DFT results

formula, symmetry, functional, remark, mixing energy relative to MoWO₅ and VWO₅ in the Amm2 structure [meV/atom]
VMoW₂O₁₀, Cm, SCAN, doubtful: it includes the strain energy of another functional's geometry, -27.25